Q: What does DD-PBE0 on HSE06 geometries give for the C_O-Ti_Hf complex in polar orthorhombic HfO2 in Pca21 (charge -1, spin 1/2, on the O site with 3 Hf at a mean 2.10 Å, about C1 symmetry, nucleus: Ti with 1 C at 1.89 Å and 6 O at 2.07 to 2.38 Å, part of the defect, 1.89 Å from the atom with the most spin) (remark: this charge is never the stable one; the electron may be partly the host's own)?
A: The net spin on the atom (in its Voronoi cell) is 0.102 electrons.

Q: What does PBEsol on HSE06 geometries give for the C_Si-Cl_C complex in 4H-SiC (4H polytype, charge +2, spin 1/2, on the hexagonal site of Si and the quasi-cubic site of C, about Cs symmetry, nucleus: Si with 4 C at 1.90 to 1.98 Å, 3.2 Å from the atom with the most spin)?
A: The net spin on the atom (in its Voronoi cell) is 0.040 electrons.